a-HfO2 (6.7 OH/nm²), inhibitor layer of butanethiol (bound by BuSH + OH* → C4H9S* + H2O), supercell area of 1.19 nm² by HSE06-D3(BJ)//r²SCAN+rVV10 (remark: r2SCAN+rVV10 missed its lab check on layers' densities and losses; one patch of a glass that a learned potential made) -> reaction energy per molecule for raising the grafting density from 0 to 0.8 nm⁻² -0.45 eV, reaction energy per molecule for raising the grafting density from 0.8 to 1.7 nm⁻² -0.44 eV, reaction energy per molecule for raising the grafting density from 1.7 to 2.5 nm⁻² -0.34 eV, reaction energy per molecule for raising the grafting density from 2.5 to 3.3 nm⁻² -0.31 eV, reaction energy per molecule for raising the grafting density from 3.3 to 4.2 nm⁻² 0.35 eV
Al2O3(0001) (α phase, clean surface), ordered monolayer of the phosphonic acid C11H25O3P (R-PO(OH)2 → RPO3H* + H*, R = undecyl, H* on a surface anion) by rev-vdW-DF2 (remark: not checked against measurements; a small difference, which magnifies errors; at one density or more, protons moved, so the layer isn't quite the equation's product; at one density or more, includes a rearrangement of the surface) -> reaction energy ΔE_r per molecule inserted into the monolayer (from 2.56 to 3.41 molecules/nm², negative if downhill) -2.3 eV, reaction energy ΔE_r per molecule inserted into the monolayer (from 3.41 to 5.11 molecules/nm², negative if downhill) -3.9 eV
bare Ru(0001), ordered monolayer of the phosphonic acid C4H11O3P (R-PO(OH)2 → RPO3* + H2, R = butyl) by rev-vdW-DF2 (remark: not checked against measurements; a small difference, which magnifies errors) -> reaction energy ΔE_r per molecule inserted into the monolayer (from 3.17 to 3.97 molecules/nm², negative if downhill) -2.4 eV, reaction energy ΔE_r per molecule inserted into the monolayer (from 3.97 to 4.54 molecules/nm², negative if downhill) -2.0 eV
NH2-terminated α-cristobalite SiO2(101) (4.9 NH2/nm²), inhibitor layer of butanethiol (bound by BuSH + NH2* → C4H9S* + NH3), supercell area of 1.63 nm² by HSE06-D3(BJ)//r²SCAN+rVV10 (remark: r2SCAN+rVV10 missed its lab check on layers' densities and losses; the slab has a lower form; this layer may not form) -> reaction energy per molecule for raising the grafting density from 0 to 0.6 nm⁻² -0.30 eV, reaction energy per molecule for raising the grafting density from 0.6 to 1.2 nm⁻² -0.36 eV, reaction energy per molecule for raising the grafting density from 1.2 to 1.8 nm⁻² -0.38 eV, reaction energy per molecule for raising the grafting density from 1.8 to 2.5 nm⁻² -0.20 eV, reaction energy per molecule for raising the grafting density from 2.5 to 3.1 nm⁻² -0.33 eV, reaction energy per molecule for raising the grafting density from 3.1 to 3.7 nm⁻² -0.36 eV
Cu(111) (clean surface), inhibitor layer of butylsilane (bound by SiH3(nBu) → SiC4H11* + ½ H2), supercell area of 1.48 nm² by r²SCAN+rVV10 (remark: this method missed its lab check on layers' densities and losses; a denser layer of further products may form) -> reaction energy per molecule for raising the grafting density from 5.4 to 6.1 nm⁻² -1.26 eV
bare W(110), ordered monolayer of the carboxylic acid C13H10O2 (R-COOH → RCOO* + ½ H2, R = biphenyl-4-yl) by rev-vdW-DF2 (remark: not checked against measurements; a small difference, which magnifies errors; at one density or more, a carboxylate has bent over, and binds through its carbon too) -> reaction energy ΔE_r per molecule inserted into the monolayer (from 3.54 to 4.04 molecules/nm², negative if downhill) -3.0 eV
bare C54-TiSi2(001), inhibitor layer of aniline (bound by aniline → C6H6N* + H*), 1.57 nm² cell by RPBE//r²SCAN+rVV10 (remark: r2SCAN+rVV10 missed its lab check on layers' densities and losses; the slab has a lower form) -> reaction energy per molecule for raising the grafting density from 0 to 0.6 nm⁻² -0.23 eV, reaction energy per molecule for raising the grafting density from 0.6 to 1.3 nm⁻² -0.03 eV, reaction energy per molecule for raising the grafting density from 1.3 to 1.9 nm⁻² -0.40 eV, reaction energy per molecule for raising the grafting density from 1.9 to 2.6 nm⁻² -0.21 eV, reaction energy per molecule for raising the grafting density from 2.6 to 3.2 nm⁻² -0.18 eV, reaction energy per molecule for raising the grafting density from 3.2 to 3.8 nm⁻² 0.15 eV
bare Mo(110), ordered monolayer of the alkyne C20H38 (R-C≡CH → RCC* + ½ H2, R = octadecyl) by BEEF-vdW on rev-vdW-DF2 geometries (remark: not checked against measurements; a small difference, which magnifies errors) -> reaction energy ΔE_r per molecule inserted into the monolayer (from 3.58 to 4.09 molecules/nm², negative if downhill) -4.2 eV, reaction energy ΔE_r per molecule inserted into the monolayer (from 4.09 to 4.77 molecules/nm², negative if downhill) -3.5 eV